DFT results

Sn4Si3GeO16 [Pmm2] by LDA (remark: doubtful: it includes the strain energy of another functional's geometry) → energy of mixing from SnGeO4 and SnSiO4 in the I41md structure 4.858 meV/atom